Calculations on In₅BN₆ [#157] with GFN1-xTB (tight binding) yield a C44 of 34.06 GPa, a ν_VRH of 0.317, a polycrystalline longitudinal elastic wave velocity v_l of 4.994 km s⁻¹, a v_t (polycrystal) of 2.585 km s⁻¹ and a θ_D from elastic constants of 349.3 K.
With MACE-MPA-0 (machine-learned potential), we obtain for ZnPbSeTe [#156] (remark: doubtful: the cell is unstable against strain in DFT) a C44 of 0.31 GPa and a ν_VRH of 0.401.
With MACE-MPA-0 (machine-learned potential), we obtain for Al₃P₂Sb [#156] a C44 of 31.53 GPa, a ν_VRH of 0.309, an empirical-model Hv of 5.172 GPa, a polycrystalline longitudinal elastic wave velocity v_l of 6.268 km s⁻¹, a v_t (polycrystal) of 3.296 km s⁻¹ and a θ_D from elastic constants of 384.6 K.
Calculations on GaSb [#166] (at 2 GPa) with DFT-PBEsol yield a C44 of 11.28 GPa.
Calculations on MoCu₅ [#167] with MACE-MPA-0 (machine-learned potential) yield a C44 of 36.14 GPa, a ν_VRH of 0.372, a polycrystalline longitudinal elastic wave velocity v_l of 5.003 km s⁻¹, a v_t (polycrystal) of 2.258 km s⁻¹ and a θ_D from elastic constants of 325.1 K.
As measured, MnFeCoNi (Fm-3m) has a Poisson's ratio of 0.22 (polycrystal). Calculations on MnFeCoNi [#156] with MACE-MPA-0 (machine-learned potential) yield a C44 of 61.35 GPa, a ν_VRH of 0.306, a polycrystalline longitudinal elastic wave velocity v_l of 5.650 km s⁻¹, a v_t (polycrystal) of 2.987 km s⁻¹ and a θ_D from elastic constants of 446.7 K.
With MACE-MPA-0 (machine-learned potential), we obtain for InScN2 [P4/mmm] a C44 of 119.7 GPa.
With EAM (force field), we obtain for Ta₄Ag [#139] a C44 of 82.82 GPa.